DFT results

- amorphous HfO2 on amorphous In3GaZn2O8, O atom (bonded to 1 Ga at 1.82 Å, 2 Zn at 2.04 to 2.09 Å and 1 In at 2.11 Å; 6.9 Å into the amorphous In3GaZn2O8 from the interface) in a stack: HSE06 ΔSCF (remark: atoms' shifts narrowly missed their lab check; one small model of the interface) core-level O 1s binding-energy shift (relative to the mean line inside the amorphous In3GaZn2O8) 0.27 eV